DFT results

Q: What does r2SCAN+rVV10 give for NaVO2(IO3)2·H2O (space group P2_1)?
A: The pressure derivative of the band gap is -52.3 meV/GPa, the computed derivative of the band gap with respect to ln V is 1.69 eV, the computed volume deformation potential of the minimum direct band gap is 1.20 eV and the bulk modulus is 32.3 GPa.

Task: estimate the r2SCAN+U+rVV10 result for TiCl3 (titanium(III) chloride) (space group C2/c).
Answer: pressure derivative of the band gap -85.9 meV/GPa, computed derivative of the band gap with respect to ln V 1.46 eV, computed volume deformation potential of the minimum direct band gap 0.79 eV, slope of ln(magnetic moment) vs. ln(volume) 0.08 and bulk modulus 17.0 GPa

Task: estimate the r2SCAN+U result for LiVO(PO4) (space group Pnma).
Answer: pressure derivative of the band gap -26.6 meV/GPa, computed derivative of the band gap with respect to ln V 2.77 eV, computed volume deformation potential of the minimum direct band gap 2.78 eV, slope of ln(magnetic moment) vs. ln(volume) 0.22 and bulk modulus 104 GPa

Task: estimate the r2SCAN result for Ag6SiO4(SO4) (space group I4_1/amd).
Answer: pressure derivative of the band gap 2.1 meV/GPa, computed derivative of the band gap with respect to ln V -0.18 eV, computed volume deformation potential of the minimum direct band gap -0.18 eV and bulk modulus 85.0 GPa

Task: estimate the r2SCAN+rVV10 result for Sr2Se3 (space group C2/c).
Answer: pressure derivative of the band gap -17.6 meV/GPa, computed derivative of the band gap with respect to ln V 0.73 eV, computed volume deformation potential of the minimum direct band gap 0.21 eV and bulk modulus 41.6 GPa

Task: estimate the r2SCAN+rVV10 result for CuCdAlTe3 (space group Cm).
Answer: pressure derivative of the band gap 77.4 meV/GPa, computed derivative of the band gap with respect to ln V -4.04 eV, computed volume deformation potential of the minimum direct band gap -4.04 eV and bulk modulus 52.2 GPa

Q: What does r2SCAN+rVV10 give for ScSe2 (space group P-1)?
A: The pressure derivative of the band gap is -119 meV/GPa, the computed derivative of the band gap with respect to ln V is 3.58 eV, the computed volume deformation potential of the minimum direct band gap is 2.56 eV and the bulk modulus is 30.1 GPa.

Task: estimate the r2SCAN+rVV10 result for RbSn2Cl5 (space group I4/mcm).
Answer: pressure derivative of the band gap -87.7 meV/GPa, computed derivative of the band gap with respect to ln V 1.46 eV, computed volume deformation potential of the minimum direct band gap 0.94 eV and bulk modulus 16.6 GPa

Q: What does r2SCAN+rVV10 give for BaAl2(CO3)2(OH)4·3H2O (space group P-1)?
A: The pressure derivative of the band gap is 142 meV/GPa, the computed derivative of the band gap with respect to ln V is -6.27 eV, the computed volume deformation potential of the minimum direct band gap is -6.27 eV and the bulk modulus is 44.2 GPa.

Q: What does r2SCAN give for K3LaTe2O9 (space group P6_3/mmc)?
A: The pressure derivative of the band gap is 74.9 meV/GPa, the computed derivative of the band gap with respect to ln V is -6.72 eV, the computed volume deformation potential of the minimum direct band gap is -6.72 eV and the bulk modulus is 89.6 GPa.

Task: estimate the r2SCAN result for Ba6Sn2P (space group P2_1/c).
Answer: pressure derivative of the band gap 79.9 meV/GPa, computed derivative of the band gap with respect to ln V -1.31 eV, computed volume deformation potential of the minimum direct band gap -1.50 eV, slope of ln(magnetic moment) vs. ln(volume) 0.23 and bulk modulus 16.4 GPa

Task: estimate the r2SCAN+rVV10 result for K6HgS4 (space group P6_3mc).
Answer: pressure derivative of the band gap 36.3 meV/GPa, computed derivative of the band gap with respect to ln V -0.88 eV, computed volume deformation potential of the minimum direct band gap -0.88 eV and bulk modulus 24.2 GPa

Task: estimate the r2SCAN+rVV10 result for ordered CdTe0.5S0.5 (space group P-4m2).
Answer: pressure derivative of the band gap 34.9 meV/GPa, computed derivative of the band gap with respect to ln V -1.79 eV, computed volume deformation potential of the minimum direct band gap -1.79 eV and bulk modulus 51.3 GPa

Task: estimate the r2SCAN result for MgAl2TeS6 (space group C2/c).
Answer: pressure derivative of the band gap 20.5 meV/GPa, computed derivative of the band gap with respect to ln V -1.10 eV, computed volume deformation potential of the minimum direct band gap -1.43 eV and bulk modulus 53.6 GPa

Task: estimate the r2SCAN+rVV10 result for PtS2 (platinum(IV) sulfide) (space group Pbca).
Answer: pressure derivative of the band gap -128 meV/GPa, computed derivative of the band gap with respect to ln V 4.26 eV, computed volume deformation potential of the minimum direct band gap 6.16 eV and bulk modulus 33.3 GPa

Q: What does r2SCAN give for Rb2LiAsO4 (space group Cmc21)?
A: The pressure derivative of the band gap is 107 meV/GPa, the computed derivative of the band gap with respect to ln V is -4.11 eV, the computed volume deformation potential of the minimum direct band gap is -4.30 eV and the bulk modulus is 38.5 GPa.